Computed values

Task: estimate the r²SCAN+rVV10 result for the reaction OH(surface) + HF(g) → F(surface) + H2O(g) on hydroxylated MgO(111) (13.1 bridging OH/nm²) after OH → F exchange at 9.8 sites per nm² (0.92 nm² cell) (remark: not checked against measurements).
Answer: avg. reaction energy, zero to current coverage -0.76 eV and mean differential reaction energy over the coverage step from 6.6 per nm² to this coverage -0.61 eV

Q: What does PBE0-D3(BJ)//ωB97X-D3(BJ) give for the pre-reaction adduct of Mo(N(CH$_3$)$_2$)4 and HCOOH on the gas-phase protolysis path yielding Mo(N(CH$_3$)$_2$)3(HCOO) + HN(CH$_3$)$_2$ (singlet) (remark: not checked against measurements)?
A: The H(298 K) − ΣH(free reactants, 298 K) is -43.8 kJ/mol.

Q: What does rev-vdW-DF2 give for an interstitial C atom beneath the ZrSi$_2$(021) surface with Si termination (axes c < a < b, 1.6 C atoms/nm², most stable site up to 2.58 Å deep) (remark: a host atom moved far off its site)?
A: The maximal displacement magnitude among host atoms is 1.46 Å and the host-lattice strain energy is 1.85 eV.

Q: What does harmonic transition-state theory on optB88-vdW//rev-vdW-DF2 give for the reaction Ru(EtCp)2* → Ru(EtCp)* + (EtCp)* on Ru(10-15) precovered with 5.9 O per nm² (1.69 nm² cell) (remark: the same calculation in rev-vdW-DF2 missed its lab check on clean surfaces' barriers; the layer rearranges into a higher form than its reference, and a lower one may exist; an adsorbate's ring lies on the surface, and has nearly left its metal; an adsorbed state may be short-lived; the search may have missed a lower arrangement of the layer; may be too fast, as any rise to the separated fragments isn't counted)?
A: The log₁₀ of the forward rate constant k$_f$ (s⁻¹) at 200 °C is 8.7, the log₁₀ of the forward rate constant k$_f$ (s⁻¹) at 300 °C is 9.5 and the log₁₀ of the forward rate constant k$_f$ (s⁻¹) at 400 °C is 10.1.

Task: estimate the r²SCAN ΔSCF on HSE06 geometries result for a Si atom (bonded to 3 Si at 2.35 to 2.37 Å and 1 Ge at 2.39 Å; 3.9 Å from the defect's centre; 7.3 Å into the Si0.75Ge0.25 from the Si0.75Ge0.25/SiO2 interface at the channel's upper face) at a Si vacancy (charge 0; spin moment 2 μB; 7.3 Å into the Si0.75Ge0.25 from the Si0.75Ge0.25/SiO2 interface at the channel's upper face) in a stack of Si$_{0.75}$Ge$_{0.25}$(001) channel strained to Si with HfO$_2$/SiO$_2$ as gate dielectric (remark: atoms' shifts narrowly missed their lab check; one small model of the interface; the alloy is an ordered stand-in; the mean of any spin-split line; the frozen core made Si's shifts 12% too large in test molecules).
Answer: ΔBE (Si 2p, same atom, with defect minus without) -0.14 eV

Task: estimate the r2SCAN result for an O atom (bonded to 3 In and 1 Ga at 2.08 to 2.29 Å) in amorphous indium gallium oxide with an atomic In:Ga ratio of 3:1 (defect-free, quenched sample 5) (remark: such values missed their lab check; a learned potential made the glass).
Answer: C_Q(¹⁷O) -3.04 MHz and electric field gradient asymmetry parameter 0.79

Task: estimate the rev-vdW-DF2 result for a bilayer of H-WSeTe (Te-W-Se from the bottom) on H-WSeTe (Se-W-Te from the bottom) sliding from AbA BcB to AbA CaC stacking (sites lettered from the bottom, anions in capitals) (remark: not checked against measurements; sensitive to the choice of valence shells).
Answer: shear DW energy (FK model) 0.916 eV/nm, line energy of a tensile domain wall in the Frenkel-Kontorova model 1.417 eV/nm and Frenkel–Kontorova soliton width for a tensile wall 6.23 nm

Q: What does PBEsol give for P_Ru substitutional defect at the coincidence-site interface of RuAl(110) and TiN(111) with Ti termination of TiN (one solute atom per 1.64 nm², matched at 13:21 surface cells, rotated by 11.3°, TiN strained by 1.7% and -1.2%) (remark: not checked against measurements; an idealized interface, with no sites tried inside the TiN; a lower, rearranged form isn't counted)?
A: The minimum segregation energy over all sites, relative to a substitutional site in bulk RuAl (negative if bound) is -0.77 eV.

Q: What does rev-vdW-DF2 give for the band of the Si-O stretch of O bonded to Si and Y (the lower in wavenumber of 2 such; one mode per cell) at the reacting site after the step Y-O-H* + HfCl4 → Y-O-HfCl3* + HCl (earlier: YCp3 binds at O-H and loses Cp as CpH, then H2O replaces the grafted group's Cp with OH, releasing CpH (twice)) on Q³ α-cristobalite SiO$_2$(101) surface (4.9 SiOH nm⁻²) (1.6 nm² cell) (remark: not checked against measurements; one OH had gained or lost an atom beforehand, which the equation doesn't show; the product may have lower forms)?
A: The IR intensity per cell from the dynamic dipole normal to the surface is 0.2 km/mol.

Task: estimate the DD-PBE0 result for substitutional F on the O site in amorphous Ga-Zn-O (Ga:Zn = 5:1) (at an O site originally bonded to Ga at 1.84 Å, Ga at 1.86 Å, Zn at 2.03 Å) (remark: a learned potential made the glass; not checked against measurements; one site in one model; it settled at another place or with other bonds).
Answer: Fermi level, counted upwards from the conduction band minimum, at which the ion takes two electrons and parts into a neutral O vacancy and a distant ion (charge +1) -0.62 eV

Task: estimate the LAK on r²SCAN geometries result for an O atom (neighbours Ga at 1.84 Å (which has 5 O), In at 2.09 Å (4 O), In at 2.17 Å (5 O); 2.44 Å from the defect) at an O vacancy holding two H (charge 0; as two H on metals; the missing O was bonded to 2 In and 1 Ga; nearest metals Ga at 1.9 Å, In at 2.0 Å, In at 2.1 Å, In at 3.4 Å and In at 3.8 Å) in amorphous indium gallium oxide with an atomic In:Ga ratio of 2:1 (remark: such values missed their lab check; a learned potential made the glass; the structure isn't a minimum in HSE06; includes a lasting rearrangement of the glass).
Answer: C_Q(¹⁷O) 4.04 MHz and electric field gradient asymmetry parameter 0.28

Q: What does r²SCAN+rVV10 give for a shorted parallel-plate capacitor made of (0001)-oriented WZ Ga$_{0.67}$Sc$_{0.33}$N and (001)-oriented, nickel-terminated NiAl electrodes (8 cation planes thick, ordered alloy with zigzag chains of the rarer cation, CsCl-type NiAl strained to fit the film, abrupt single-domain model, planes counted from the interface that the polarization points away from) (remark: not checked against measurements)?
A: The layer-resolved density of states at E$_F$ for cation layer 1 is 0.023 per eV per cation, the layer-resolved density of states at E$_F$ for cation layer 2 is 0.0033 per eV per cation, the layer-resolved density of states at E$_F$ for cation layer 3 is 0.00042 per eV per cation, the layer-resolved density of states at E$_F$ for cation layer 4 is 9.5e-05 per eV per cation, the layer-resolved density of states at E$_F$ for cation layer 5 is 0.00029 per eV per cation and the layer-resolved density of states at E$_F$ for cation layer 6 is 0.0019 per eV per cation.

Q: What does PBEsol give for non-polar orthorhombic (Pbcn) Hf0.5Zr0.5O2 with N on 1.56% of the anion sites and F on 1.56% of the anion sites (stress-free, one quasi-random Hf16Zr16O62NF cell) (remark: not checked against measurements)?
A: The relative energy with respect to the ferroelectric Pca2_1 phase is 93.2 meV per formula unit.

Q: What does r²SCAN+rVV10 on rev-vdW-DF2 geometries give for an ordered monolayer of the alcohol C8H18O (R-OH → RO* + H*, R = octyl, H* on a surface anion) on clean ($\bar{1}$11) surface of monoclinic ZrO$_2$ (2.25 molecules per nm², 1 per cell) (remark: this kind of calculation missed its lab check; such changes were mostly too negative)?
A: The work function change upon coating (vacuum level shift, no band bending) is -1.02 eV.

Q: What does PBE0-D3(BJ)/SMD//B3LYP-D4 give for the aqueous cleavage of the Ge-Si bond of Ge(OH)-Si at a corner of a ten-atom cage cut from silicon and capped with H, as on a (111) face, with Si elsewhere (a cluster model of SiGe) by HF (3 further explicit waters, etchant at 1 mol/L, an alternative to the lowest path found, direct path with no adduct) (remark: this method missed its lab check; rough, as a constrained structure stands in for a saddle; ωB97M-V's barriers for Ge and SiGe are far above those from measured etch rates)?
A: The Gibbs energy of activation at 25 °C taken as the largest increase from the reactants or any preceding minimum is 155.5 kJ/mol.

Task: estimate the DD-PBE0 on HSE06 geometries result for $\mathrm{Sr_{Ga}}$ in beta-Ga$_2$O$_3$ (space group C2/m) (charge +2, spin 3/2, on the Ga site with 6 O at a mean 2.00 Å, about Cs symmetry, nucleus: O with 3 Ga at 1.87 to 2.09 Å, 2.33 Å from the atom with the most spin, mean of 2 alike) (remark: a lower, rearranged state exists; a state with opposed spins is lower; the ground state is unsure).
Answer: ¹⁷O isotropic hyperfine coupling constant -26.0 MHz, ¹⁷O dipolar hyperfine coupling T (A∥ = a$_{iso}$ + 2T) -20.2 MHz, ¹⁷O C$_Q$ -3.83 MHz and spin-up minus spin-down electron count in the atom's Voronoi cell 0.371 electrons

Q: What does HSE06 (partly with r²SCAN force constants) + T-matrix and Boltzmann transport give for a vanadium dopant on an indium site in zinc-blende InAs (space group F$\bar{4}$3m) (neutral, 2 unpaired electrons, 1e20 defects/cm³) (remark: the same calculation in r2SCAN missed its lab check; leaves out scattering by the defect's spin or reorientation)?
A: The average inverse relaxation time for phonon-defect scattering at 0.5 THz (mass term only) is 0.017 ns⁻¹, the average inverse relaxation time for phonon-defect scattering at 1 THz (mass term only) is 0.36 ns⁻¹, the average inverse relaxation time for phonon-defect scattering at 1.5 THz (mass term only) is 4.1 ns⁻¹ and the average inverse relaxation time for phonon-defect scattering at 2 THz (mass term only) is 25 ns⁻¹.

Q: What does HSE06 on r²SCAN geometries give for a Zn atom (bonded to 3 O and 1 H; to 4 O without the defect; 1.66 Å from the defect) at an O vacancy holding one H (charge +1; as H on metal; the missing O was bonded to 1 In and 2 Zn; nearest metals Zn at 1.7 Å, Zn at 1.7 Å, Zn at 2.8 Å, In at 3.0 Å and In at 3.3 Å) in a-In–Ga–Zn–O with cation ratio In:Ga:Zn = 1:1:4 (remark: such values missed their lab check; a learned potential made the glass; includes a lasting rearrangement of the glass; the sign means little, as η is near 1)?
A: The ⁶⁷Zn NQCC (C_Q) is -12.5 MHz.

Task: estimate the r²SCAN+rVV10 result for the ligand transfer F* + SiCl(CH3)3 → Cl* + SiF(CH3)3, which hands Cl to a top Li atom (originally bonded to 5 F) on LiF(100) facet (1.18 nm² cell) (remark: not checked against measurements).
Answer: E$_{ads}$ of the reactant prior to reaction (more negative = stronger binding) -0.36 eV, energy of the adsorbed product state with respect to the separated reactants 0.45 eV and ΔE$_{rxn}$ (separated reactants → separated products, lowest-energy surface configuration found) -0.10 eV

Task: estimate the HSE06 result for $\mathrm{Pt_{i}}$ in wurtzite GaN (charge +1, spin 1/2, about C1 symmetry, nucleus: Pt with 3 N at 1.95 to 2.45 Å and 5 Ga at 2.23 to 2.67 Å, part of the defect and with the most spin) (remark: transition-metal guests' couplings missed their lab check; the orbital term is left out, and may be large).
Answer: anisotropic ¹⁹⁵Pt hyperfine coupling constant b (A∥ = a + 2b) -177 MHz

Q: What does RPBE give for host Si-O bond close to the interface of an amorphous Al$_2$O$_3$ film on amorphous SiO$_2$ (0.4 Å into the amorphous Al2O3 from interface 1, total charge 0, reaction: Si-O + H2O → Si-OH + H-O) (remark: one path at one site in one model; not checked against measurements)?
A: The initial-state energy relative to the isolated neutral site and gas-phase H$_2$O is -0.04 eV, the TS energy referenced to the separated reactants, neutral site and gas-phase H$_2$O is 2.51 eV and the relative energy of the final state (zero: separated neutral site and H$_2$O gas molecule) is 0.41 eV.

Q: What does HSE06 + transition-state theory with r²SCAN prefactors give for H_i in a-In-Sn-Zn-O (In:Sn:Zn = 3:1:2) (145-atom sample no. 2) (remark: a learned potential made the glass; the activation energy is too high, to judge by measurements on In-Ga-Zn oxides)?
A: The log10 of the defect diffusion coefficient in cm²/s for charge state +1 at 100 °C is -15.1, the log10 of the defect diffusion coefficient in cm²/s for charge state +1 at 200 °C is -12.4, the log10 of the defect diffusion coefficient in cm²/s for charge state +1 at 300 °C is -10.6 and the log10 of the defect diffusion coefficient in cm²/s for charge state +1 at 400 °C is -9.4.

Q: What does r²SCAN+rVV10//rev-vdW-DF2 give for the elementary step SiCl$_2$* → SiCl* + Cl* on the Si-terminated (210) surface of HfSi (cell with b < c < a) (remark: the same calculation in rev-vdW-DF2 missed its lab check)?
A: The barrier height from the adsorbed reactant to the transition state is 0.17 eV and the E$_{TS}$ relative to the gas-phase reactant is -2.68 eV.

Task: estimate the r²SCAN with a full core hole result for an O atom (neighbours Zn at 1.89 Å (which has 4 O), Zn at 1.91 Å (4 O), Zn at 1.92 Å (4 O)) in amorphous gallium zinc oxide with an atomic Ga:Zn ratio of 1:5 (defect-free, quenched sample 6, 1 eV broadening, energy scale calibrated to ZnO's measured peak) (remark: not checked against measurements; a learned potential made the glass).
Answer: O K-edge XANES peak height (absolute cross section, peak 1 of 2) 0.97 Mb and O K-edge XAS peak cross-section (peak 2 of 2) 0.53 Mb

Task: estimate the rev-vdW-DF2//r²SCAN+rVV10 result for the etch step (*Si)GeH2Cl + H2O(g) → *SiH + GeH2Cl(OH)(g) (H2O breaking the last Ge-Si back bond) on H-Si(111) surface with each top Si atom singly terminated (1.15 nm² cell) (remark: r2SCAN+rVV10 missed its lab check on barriers; a lower path may exist).
Answer: reaction barrier measured from the adsorbed initial state 1.74 eV, transition-state energy relative to the separated reactants 1.50 eV and reverse barrier height measured from the adsorbed product state 1.38 eV

Q: What does LC-ωPBE-D3(BJ)/SMD//B3LYP-D4 give for Si–N bond cleavage in Si(CH$_3$)$_3$-NHSiH$_3$ (SiCN cluster model) by two HF molecules in aqueous solution (3 further explicit waters, etchant at 1 mol/L, its parts already together, associative path) (remark: this method missed its lab check; in ωB97M-V/SMD it lies below a neighboring minimum, so is no barrier from that side)?
A: The G(TS2) − G(separated reactants) for the Si–N bond-breaking step at 25 °C is 18.1 kJ/mol.

Q: What does rev-vdW-DF2//r²SCAN+rVV10 give for the etch step (*N)2SiF2 + CH3F(g) → (*N)SiF3 + *N(CH3) (CH3F breaking the Si-N back bond; once the site has reacted with 1 HF; the site also has a dative bond to *NH2) on β-Si3N4(0001) with 6.0 F and 6.0 NH per nm² (1.50 nm² cell) (remark: r2SCAN+rVV10 missed its lab check on barriers)?
A: The reaction barrier measured from the adsorbed initial state is 2.27 eV, the transition-state energy relative to the separated reactants is 2.02 eV, the reverse activation energy is 1.68 eV and the overall forward barrier (maximum energy rise between any two states in reaction order) is 2.27 eV.

Task: estimate the r2SCAN result for N diffusion along the Σ17 (410)[001] symmetric tilt grain boundary in fcc Cu (remark: this method missed its lab check).
Answer: energy of N in the substitutional position above its ground-state configuration there 0.82 eV and energy of interstitial N above the most favourable N configuration there 0.00 eV

Q: What does HISS give for $\mathrm{As_{Al}}$ in alpha-Al$_2$O$_3$ (net spin 0 μB at charge +2 and 1 μB at charge +1) (remark: one charge is never the lowest (negative U))?
A: The configuration coordinate displacement ΔQ for the +2/+1 transition is 1.70 amu^½ Å and the maximum displacement of any atom between the q = +2 and q = +1 geometries is 0.18 Å.

Task: estimate the r²SCAN molecular dynamics result for a recoil event initiated on the gallium sublattice of GaP (space group F$\bar{4}$3m) (bonded to 4 P, 144-atom cell at 0 K, kicked about 3° off [110], 38° from pointing at a bonded neighbour, on a line that passes 0.2 Å from the Ga atom 3.9 Å ahead) (remark: not checked against measurements; from the kinematics of one head-on collision with a free atom).
Answer: kinematic threshold energy E$_{th}$ of incident H ions for any lasting lattice damage 244 eV, kinematic threshold energy E$_{th}$ of incident He ions for any lasting lattice damage 66.7 eV, kinematic threshold energy E$_{th}$ of incident B ions for any lasting lattice damage 29.5 eV, kinematic threshold energy E$_{th}$ of incident F ions for any lasting lattice damage 20.4 eV, kinematic threshold energy E$_{th}$ of incident Ar ions for any lasting lattice damage 14.8 eV and kinematic threshold energy E$_{th}$ of incident As ions for any lasting lattice damage 13.7 eV

Q: What does rev-vdW-DF2 give for Ir(hfac)(CO)$_2$(ads) → Ir(CF$_3$C(O)CC(CF$_3$)O)(CO)$_2$(ads) + H(ads) on Ir(211) bearing 2.2 B atoms per square nanometre (1.82 nm² cell, hfac: hexafluoroacetylacetonate)?
A: The r(C···H) of the scissile bond in the transition structure is 1.51 Å, the magnitude of the imaginary frequency at the transition state in the rigid-slab approximation is 845 cm⁻¹, the q$_{Bader}$(ads) at the TS is -0.54 e and the ZPVE correction to the forward barrier height is -0.22 eV.

Q: What does r2SCAN give for substitutional C on the Si site with added H near the SiO$_2$/4H-SiC{0001} interface (6.4 Å into the 4H-SiC from interface 2, the C face, (000-1), of 4H-SiC against SiO2) (remark: one site in one model; the passivant doesn't stay bonded at the defect; not checked against measurements)?
A: The ΔE$_{rxn}$ of passivation by atom exchange with molecular H$_2$ (< 0 if exothermic, mid-gap Fermi level in 4H-SiC) is 0.60 eV.